Simulation summary

formula	symmetry	case	theory	result
W$_{3}$Ni	Pm-3m	-	DFT-PBEsol	density of states within about 0.2 eV of the Fermi energy 0.768 states/eV per atom; ⟨v$_{F}$⟩ 5.436 10⁵ m/s; modulus of rigidity (Hill average) 90.28 GPa; VRH-averaged elastic modulus E 245.8 GPa; elastic tensor component C$_{11}$ 344.8 GPa; elastic tensor component C$_{12}$ 271.7 GPa
RuWN$_{2}$	R-3m	-	DFT (LDA)	density of states within about 0.2 eV of the Fermi energy 0.592 states/eV per atom; ⟨v$_{F}$⟩ 5.472 10⁵ m/s
HfTiW$_{2}$Si$_{4}$	Pmm2	-	SCAN	density of states within about 0.2 eV of the Fermi energy 0.441 states/eV per atom
AuGaS$_{2}$	P3m1	on the lattice of AuInS2	DFT-PBEsol	density of states within about 0.2 eV of the Fermi energy 0.250 states/eV per atom; ⟨v$_{F}$⟩ 3.602 10⁵ m/s